Computed values

Q: What does r2SCAN+rVV10 give for the reaction Al-O + H2O → Al-OH + H-O of one molecule with one Al-O bond in Al2O3 glass (at one 1.95 Å bond picked as typical, with the attacked Al bonded to 5 O, and the leaving O to 3 Al at angles of 98° and 121° to the bond, before the molecule comes) (remark: a learned potential made the glass)?
A: The Bader charge on Al at the site of attack is 2.51 e and the Bader charge of the leaving oxygen is -1.66 e.

Q: What does r2SCAN+rVV10 give for the reaction Al-O + H2O → Al-OH + H-O of one molecule with one Al-O bond in HfAl2O5 glass (at one 1.73 Å bond picked for a low transition state and for a low product, with the attacked Al bonded to 4 O, and the leaving O to 3 Al at angles of 116° and 125° to the bond, with the molecule beside it, before it reacts) (remark: a learned potential made the glass)?
A: The Bader charge on Al at the site of attack is 2.50 e, the Bader charge of the leaving oxygen is -1.65 e, the q_Bader(O of the molecule) is -1.42 e and the partial charge (Bader) on the transferred H is 0.64 e.